{"formula": "rock-salt manganese selenide", "xc": "DFT-r2SCAN", "r2SCAN full-QHA average linear CTE at 300 K [×10⁻⁶ K⁻¹]": 17.9, "r²SCAN fraction of the positive part of CTE(300 K) compensated by modes with γi < 0 [%]": 1}
{"formula": "SmTm9Bi2Pt2Sn7Ge2SiO42", "sg": "C2/m", "xc": "DFT-r2SCAN", "r2SCAN full-QHA average linear CTE at 300 K [×10⁻⁶ K⁻¹]": 9.9, "r²SCAN fraction of the positive part of CTE(300 K) compensated by modes with γi < 0 [%]": 0.00}